## LaCeIr2Ga6 in Amm2
r2SCAN results
longest distance from La to its first shell of neighbours: 3.441 Å